When Re on B's site in Al7BN8 (Cm) (an ordered alloy) is calculated with r²SCAN, the nearest-neighbour Re–N distance, charge state +4 is 1.83 angstrom, the displacement of Re from the lattice site in charge state +4 is 0.13 angstrom, the nearest-neighbour Re–N distance, charge state +3 is 1.86 angstrom, the displacement of Re from the lattice site in charge state +3 is 0.18 angstrom, the nearest-neighbour Re–N distance, charge state +2 is 1.92 angstrom and the displacement of Re from the lattice site in charge state +2 is 0.23 angstrom.